Calculated properties

interstitial O atom in the vicinity of the a-SiO₂/a-InGaZnO₄ interface, 4.7 Å inside amorphous InGaZnO₄ from interface 1, 1×Ga + 1×In + 1×O bonding in charge state +2, 2×Ga + 2×In in charge state -2 by hybrid DFT (HSE06) (remark: one site in one model; a metastable level; the glass itself may hold the carrier; includes a wider rearrangement of the stack; the defect moves or rebonds away from this site; not converged with the cell's size; this method missed its lab check) → transition level above valence band of amorphous InGaZnO4 (0/-1) 2.57 eV, transition level below conduction band of amorphous InGaZnO4 (0/-1) 0.06 eV, transition level above valence band of amorphous SiO2 (0/-1) 2.92 eV, transition level below conduction band of amorphous SiO2 (0/-1) 4.55 eV